Simulation summary

r2SCAN, initial state alone run on Zn₂H₄C(CO₃)₂ (#8), element: C finished: mean initial-state estimate of the C 1s binding energy = 284.13 eV, range of the initial-state estimates of C 1s over the sites = 5.58 eV